Simulation summary

Formula, Symmetry, Case, Method, Remark, Result
the gas-phase dissociation IrBr4 → IrBr3 + Br, -, -, r2SCAN-D4//ωB97X-D3(BJ), not checked against measurements; a ground state's spin is unsure, BDE(0 K) 2.09 eV
gas-phase reaction TeH(NHtBu) → TeH(NH2) + Me2C=CH2, -, -, ωB97M-V//PBE0-D3(BJ), not checked against measurements, ΔH_298K for the reaction 70.0 kJ mol⁻¹; reaction free energy at 298 K and 1 bar 18 kJ mol⁻¹; reaction free energy at 500 K and 1 bar -17 kJ mol⁻¹; reaction free energy at 700 K and 1 bar -52 kJ mol⁻¹
B₄C, "Cm, #8", "silicon-for-carbon substitution (Si(C)), substitutional 2a site bonded to 6 B, mean bond length at the site 1.74 Å, chemical-potential limit that minimises the formation energy, μ_Si − μ_Si(elemental) = -0.11 eV, μ_C − μ_C(elemental) = -0.55 eV", r2SCAN with HSE06 band edges, not checked against measurements, defect formation energy at the valence band maximum (q = 0) 0.96 eV; defect formation energy at the valence band maximum (q = -1) 4.81 eV; defect formation energy at the valence band maximum (q = -2) 8.71 eV; formation energy ΔEf with the Fermi level at the center of the bandgap 0.96 eV
Mo, Im-3m, "free-standing 0.47 nm thick (100) film, 3 atomic layers", r2SCAN, "magnetic here, unlike the bulk, perhaps spuriously", maximum magnetic moment per atomic site 1.10 Bohr magnetons; min. on-site moment μ_min (negative if antiparallel to μ_max) -0.38 Bohr magnetons; summed site magnetic moments Σm_i per 3-atom cell 1.82 Bohr magnetons
amorphous ternary oxide containing indium and zinc in a mole ratio of 1 to 2, -, "O atom (bonded to 1 In and 2 Zn; 3.59 Å from the defect) at interstitial H (charge -1; as H on metal; nearest metals Zn at 1.6 Å, In at 1.9 Å, Zn at 2.7 Å, Zn at 2.8 Å and Zn at 2.8 Å)", LAK on r2SCAN geometries, "such values missed their lab check; a learned potential made the glass; the structure isn't a minimum in HSE06; usually not the lowest form at this charge; the sign means little, as η is near 1", ¹⁷O C_Q -1.70 MHz
InGaZnO₄ (amorphous), -, "O atom (bonded to 1 In, 1 Ga and 1 Zn; to 1 In, 1 Ga and 2 Zn without the defect; 2.38 Å from the defect) at an O vacancy (charge +2; the missing O was bonded to 2 In and 2 Zn; nearest metals Zn at 2.2 Å, In at 2.3 Å, In at 2.4 Å, Zn at 2.5 Å and Zn at 3.4 Å)", r2SCAN, "not checked against measurements; a learned potential made the glass; without the cell's charged background, about 0.2 eV higher per unit of positive charge; with the core hole its sign may differ", initial-state contribution to the O 1s binding energy shift from the average over O atoms in the defect-free film 0.22 eV; initial-state ΔBE(O 1s) vs. the same atom without the defect 0.29 eV
amorphous NiAl, -, melt-quenched, PBEsol, a learned potential made the glass, minimum Al–Al pair distance r_min 2.46 Å; shortest Al–Ni nearest-neighbor distance 2.21 Å; minimum Ni–Ni pair distance r_min 2.30 Å
Fe (single atom) / free-standing pristine 1L GaS, -, "initial adsorption site, periodic layer of 64 atoms per supercell", r2SCAN+rVV10, -, "energy of the highest occupied state referenced to the atom-side vacuum level -4.15 eV; LUMO level, with the atom-side vacuum level as zero -3.66 eV"
gaseous AlMe2(NEt2), -, name: (diethylamido)dimethylaluminium, ωB97X-D3(BJ), -, zero-point vibrational energy (ZPVE) 5.757 eV
gas-phase reaction Ag(acac) → Ag + acac, -, acac: acetylacetonato, PBE0-D3(BJ), not checked against measurements, bond dissociation energy at 298 K (as an enthalpy) 219.8 kJ mol⁻¹; entropy of reaction at 298 K and 1 bar 141 J/(mol K)
the sublimation Fe2(C4H14NSi2)4(s) → Fe2(C4H14NSi2)4(g) (C4H14NSi2 has SMILES C[SiH](C)[N-][SiH](C)C), -, "molecular crystal, space group P-1, 1 formula unit per primitive cell", r2SCAN-D4//rev-vdW-DF2, "the same calculation in rev-vdW-DF2 missed its lab check on differences between like compounds; the crystal's bond lengths may be wrong, to judge by measurements", "sublimation energy at 0 K without ZPE 148.1 kJ mol⁻¹; enthalpy of sublimation at 298 K, estimated as the static sublimation energy minus 2RT 143.1 kJ mol⁻¹; D4 London dispersion contribution to the sublimation energy (no vibrations) 112.4 kJ mol⁻¹"
an adlayer of SiCl on Si-terminated MnP-type RhSi(011) (axes b < a < c), -, 1.58 nm² cell, RPBE//rev-vdW-DF2, not checked against measurements, "Ē_f per adsorbate (θ = 12.6 nm⁻², zero of energy: SiH₄(g), HCl(g), H₂(g)) -0.07 eV"
two-atom system of uncharged Mn and Bi in free space, -, "lowest-energy state found, with respect to the isolated atoms", scalar-relativistic MP2, "not checked against measurements; lacks spin-orbit coupling, which matters here", energy relative to the separated atoms at R = 1.8 Å 7.130 eV; energy relative to the separated atoms at R = 2 Å 2.952 eV; energy relative to the separated atoms at R = 2.2 Å 0.877 eV; energy relative to the separated atoms at R = 2.4 Å 0.090 eV
the gas-phase dissociation Mo(NMe2)⁺ → Mo + NMe2⁺, -, -, ωB97M-V//ωB97X-D3(BJ), "not checked against measurements; a ground state's spin is unsure; the ion is taken intact, though it has a lower isomer", dissociation energy at 0 K 4.86 eV
an O vacancy in a stack of amorphous Al2O3 between TiN(001) electrodes with 5.2 more O per nm², -, "5.9 Å from the electrode's outer plane at interface 1, in the amorphous Al2O3, at a site bonded to 3 Al, 8.6×10¹³ per cm²", HSE06, one site in one model, "equilibrium defect charge state at the electrode's Fermi level 2 e; number of electrons the electrode gains from the defect, from Bader analysis 0.69; shortest distance across the vacancy, Al-Al 4.18 Å"
"O-precovered Ru(0001) (θ_O = 0.25 ML, hcp hollows, 2×2) with F adsorbed at 4.0 atoms/nm²", -, 1.01 nm² surface cell, r2SCAN+rVV10, this method missed its lab check on level shifts, surface work function 6.78 eV; ΔΦ relative to the unmodified surface 1.49 eV